DFT results

transition-state theory on r²SCAN+rVV10 predicts that tetraisopropoxohafnium adsorbed on a full inhibitor layer of aniline (bound by aniline → C6H6N* + ½ H2; 2.7 per nm²), less one molecule per cell, on bare W(110) (1.48 nm² cell) (remark: not checked against measurements; with estimated vibrations) has an activation energy of non-dissociative desorption at 250 °C (Arrhenius) of 1.52 eV, a log10 of the pre-exponential for desorption of the adsorbed molecule without reaction, in s⁻¹, at 250 °C of 22.6, a 150 °C rate constant for desorption as the intact molecule, as log10(k/s⁻¹) of 4.4, a 250 °C rate constant for desorption as the intact molecule, as log10(k/s⁻¹) of 7.9 and a 350 °C rate constant for desorption as the intact molecule, as log10(k/s⁻¹) of 10.3.

r²SCAN+rVV10 gives the reaction O-[C5H10F3Si]* + Ru(EtCp)2 → O-Ru(EtCp)* + [C5H10F3Si]EtCp (Ru(EtCp)2 = bis(ethylcyclopentadienyl)ruthenium) at a full inhibitor layer of (dimethylamino)dimethyl(3,3,3-trifluoropropyl)silane (bound by SiMe2(C2H4CF3)(NMe2) + H* → SiC5H10F3* + C2H7N; 2.1 per nm²), less one molecule per cell, on amorphous SiO2 with 4.1 OH per nm² (1.45 nm² cell) (remark: an unconfirmed saddle; one patch of a glass that a learned potential made; the slab has a lower form) a length of the reacting Si–C bond in the transition-state structure of 1.94 Å, a length of the reacting Ru–O bond in the transition-state structure of 2.74 Å, a length of the reacting Si–O bond in the transition-state structure of 2.32 Å, a transition-state Ru···C separation, minimum of 5 reacting pairs of 2.17 Å and a d(Ru–C)_TS, longest of 5 reacting pairs of 2.60 Å.

r²SCAN+rVV10 predicts that the reaction [C6H6N]* + Hf(MeCp)2Me2 → Me* + [C6H6N]Hf(MeCp)2Me* (Hf(MeCp)2Me2 = dimethylbis(methylcyclopentadienyl)hafnium) at a full inhibitor layer of aniline (bound by aniline → C6H6N* + ½ H2; 1.9 per nm²) on bare Ru(0001) (1.57 nm² cell) (remark: an unconfirmed saddle) has a length of the reacting Hf–N bond in the transition-state structure of 2.48 Å, a length of the reacting Hf–C bond in the transition-state structure of 2.50 Å and a length of the reacting C–Ru bond in the transition-state structure of 2.35 Å.

rev-vdW-DF2//r²SCAN+rVV10 gives tricarbonyl(trimethylenemethane)ruthenium adsorbed on a full inhibitor layer of aniline (bound by aniline → aniline*; 3.3 per nm²), less one molecule per cell, on amorphous HfO2 with 6.7 F per nm² (1.19 nm² cell) (remark: not checked against measurements; one patch of a glass that a learned potential made; the slab has a lower form) an adsorption energy for molecular (undissociated) adsorption, negative if favorable of -0.64 eV.

transition-state theory on rev-vdW-DF2//r²SCAN+rVV10 predicts that Mo(CO)6 adsorbed on a full inhibitor layer of benzenethiol (bound by PhSH → C6H5S* + ½ H2; 2.8 per nm²), less one molecule per cell, on pristine TiN(100) (A = 1.78 nm² per cell) (remark: not checked against measurements; its electronic state is in doubt; with estimated vibrations) has an activation energy of non-dissociative desorption at 250 °C (Arrhenius) of 0.79 eV, a 150 °C rate constant for desorption as the intact molecule, as log10(k/s⁻¹) of 9.5, a 250 °C rate constant for desorption as the intact molecule, as log10(k/s⁻¹) of 11.3 and a 350 °C rate constant for desorption as the intact molecule, as log10(k/s⁻¹) of 12.5.

rev-vdW-DF2//r²SCAN+rVV10 gives the reaction HfCl4 → HfCl4 (which only trades Cl with the surface, and is left with no bond to it) on Cu(100), with half a layer of Cl in fourfold hollows (c(2×2)) (1.01 nm² cell) (remark: r2SCAN+rVV10 missed its lab check on barriers) an activation barrier relative to the adsorbed state of 1.10 eV and a transition-state energy relative to the separated reactants of 0.73 eV.